{"formula": "CCHCHC(C)CCHO(ads) on Ru(0001)", "xc": "rev-vdW-DF2", "net Bader charge on the adsorbate [e]": -1.59, "work function change on adsorption (one adsorbate per 1.02 nm²) [eV]": -0.61, "highest harmonic wavenumber of the adsorbate [cm-1]": 3070}